First-principles data

formula  space group  case  theory  remark  magnetization M [μ_B/atom]  expt.
Co2 Ni1  P-3m1, no. 164  -  rSCAN  -  1.42  -
La1 Nd1 O3  P3m1, no. 156  -1% isotropic strain within the (0001) plane  PBE  -  0.60  -
Ba1 Mn1 Sb2  I4/mmm, no. 139  -  r2SCAN+rVV10  not the ground state  1.18  -
Ba3 Lu1 O9 V2  P63/mmc, no. 194  -  PBE+U  -  0.07  -
Cl4 Cu1 Hg1  P-4m2, no. 115  -  PBEsol+D3(BJ)  -  0.16  -
alpha-bismuth ferrite  -  at 6 gigapascals  PBE  -  0.00  BiFeO3 (perovskite): saturation moment per atom 0.01 μB (in a saturating field, 5 K, weak ferromagnetism of canted antiferromagnet, epitaxial film, SQUID magnetometry)
Nd2AlGaO6  R-3  +3% biaxial strain in the (0001) plane  PW91  -  0.60  -
CuCoPtNi  Pmmm  -  PBEsol  -  0.67  -
Ni1 O6 Rb4 V2  C2/m, no. 12  -  PBE+U  -  0.31  -
Cr2 Pb2 Te5  P-3m1, no. 164  -  r2SCAN+rVV10  -  0.69  -
L12 Fe3Ni  Pm-3m, no. 221  -1.2% isotropic strain within the (111) plane  PBE  -  1.44  -
Cu1 F4 Mn1  Cmmm, no. 65  lattice parameters set to MnFeF4 values  RPBE  -  0.67  -
Co1 Ir2 Ru3  C2/m, no. 12  (100) plane strained biaxially by +1%, remaining dimensions unchanged  PBEsol  -  0.11  -
Mg3Ni3MnO8  R-3m  -  r2SCAN  -  0.20  -
LaFeO3  Imma  -  PBE  -  0.62  LaFeO3 (orthorhombic perovskite, Pnma): saturation moment per atom 0.0088 μB (single crystal, in a saturating field, weak ferromagnetic moment of canted antiferromagnet)
Li1 Ni1 O4 Ru1  P21, no. 4  -  r2SCAN  -  0.00  -
Li2MnF4  Cmmm  +2% biaxial strain in the (001) plane  PBEsol  -  0.71  -
MnFe4Pd5  P2/m  on the lattice of MnFe4Ni5  PBE  -  1.41  -
CoNi3  R-3m  -1.5% biaxial strain in the (0001) plane  PBEsol  -  0.86  unstrained Co0.25Ni0.75 (alloy, fcc, Fm-3m): saturation moment per atom 0.876 μB (298 K)
Fe2AsO5  C2/c  -  PBE+U  -  0.00  -
Fe3Co3Pt2  Pmmm  -  vdW-DF-cx  -  1.71  -
TiV3O8  P2/m  -  revPBE  -  0.25  -
O4 Sr1 V1 Zn1  I4mm, no. 107  -  r2SCAN  -  0.14  -
Cu1 Mn3 Zn4  Im-3m, no. 229  -  LDA  -  0.00  -
cubic antiperovskite Mn3ZnC  -  alternating spin-up and spin-down (111) planes  AM05  -  0.00  Mn3ZnC (perovskite, Pm-3m): saturation moment per atom 0.6 μB
Hf2 O8 V1 Zr1  Pmm2, no. 25  -  rSCAN  -  0.08  -
BaNi2Ga2O7  C2/c  -  r2SCAN  -  0.00  -
Cr1 Cu1 S4 Sn1  Imma, no. 74  shear strain of +3% between the [100] and [001] directions  PBEsol  -  0.00  -
Cu3 Mn1 Ni4  I4/mmm, no. 139  +1.5% isotropic strain within the (001) plane  LDA  -  0.56  -
Fe2 Ir1 Ni2 Pd3  Pmmm, no. 47  -  AM05  -  1.16  -
Co3 Ru1 Si4  R3, no. 146  -  optB88-vdW  -  0.10  -
O7 P2 V1  P21/c, no. 14  -  RPBE  -  0.10  -